DFT results

Q: What does r²SCAN+D4 give for Au₄K₂Rb₄BrCl (Imm2)?
A: The electron band mass is 0.38 m0.

Q: What does r²SCAN+D3(BJ) give for Ag2Pd3Sn2 (R3m)?
A: The ΔHf is -0.33 eV per atom.

Q: What does AM05 give for Zn₇Se₂Te₅ (C2/m) (remark: doubtful: it includes the strain energy of another functional's geometry)?
A: The ΔHf is -0.14 eV per atom.

Q: What does r²SCAN+SOC give for Al₂PtRu₂Ti (Cmmm)?
A: The ΔHf is -0.96 eV per atom.

Q: What does DFT (PBEsol) give for GaInLu₄N₆ (P2/m) (remark: doubtful)?
A: The electron band mass is 0.32 m0.

Q: What does DFT (PBEsol) give for Y4As3Sb (Cmmm)?
A: The ΔHf is -1.47 eV per atom.

Task: estimate the DFT (r2SCAN) result for rutile germanium(IV) oxide (P4₂/mnm) (+3% shear, axes [001] and [110]).
Answer: nearest-neighbor distance averaged over all atoms 1.867 Å, shortest Ge–X distance (X in the first shell) 1.856 Å and longest Ge–X distance (X = first-shell neighbor) 1.909 Å

Task: estimate the DFT (r2SCAN) result for Heusler GaMnCo₂ (ε_biax = +2% in the (111) plane, all other strains zero).
Answer: lowest q = 0 optical phonon frequency ν_opt (minus sign if imaginary) 195.3 cm^-1